Calculated properties

Q: What does SCAN give for Al substituting for Si in CoSi2 in I4/mmm, tetragonal (under -1.2% of biaxial strain in the (001) plane, 1 in 16) (remark: doubtful: it includes the strain energy of another functional's geometry)?
A: The energy of substitution is 0.10 eV.

Q: What does GGA-PBEsol give for HfZrGeSiO8 in I-4, tetragonal (remark: doubtful: it includes the strain energy of another functional's geometry)?
A: The excess enthalpy over a mechanical mixture of I-4 Zr2GeSiO8 and I-4 Hf2GeSiO8 is -0.816 meV atom⁻¹.

Task: estimate the GGA-PBEsol result for CdCN2 in C2/m.
Answer: a 6.123 Å, lattice constant b 3.535 Å, unit-cell parameter c 5.258 Å, density 4.827 g/cc, average nearest-neighbor distance 1.517 Å and Cd–neighbour distance averaged over the 6 closest atoms 2.361 Å

Q: What does optB88-vdW give for HfPtSe4 in P2/m, monoclinic?
A: The cell volume per atom is 24.0 Å³/atom.